First-principles data

compound, symmetry, case, theory, result
KVBr₃, #176, -, DFT (r2SCAN), largest atomic moment 2.50 μB; magnetisation 0.00 T; lead of parallel spins over the best other order -120.4 meV per magnetic atom
HfCuGe, #189, -, DFT (r2SCAN), density 11.01 g/cm³; energy above competing phases 89 meV/atom; cohesive energy 5.17 eV/atom; states at Fermi level 0.60 per eV per atom
Ni₅O₈, #166, -, PBE+U, volume 10.9 Å³/atom
CsAg2Bi, I41/amd, -, DFT-PBEsol, volume 39.2 Å³/atom
SrNiZnP₂, #129, no spin, DFT (r2SCAN), density 4.94 g/cm³; cohesive energy 3.75 eV/atom; states at Fermi level 0.37 per eV per atom
BaY₂Se₄, #8, -, HSEsol, energy of formation -2.21 eV/atom
CsHg₂Se₃, #5, -, r2SCAN+rVV10, net moment 0.00 μB/atom
Pb2OF4, C2/c, -, DFT (r2SCAN), net moment 0.00 μB/atom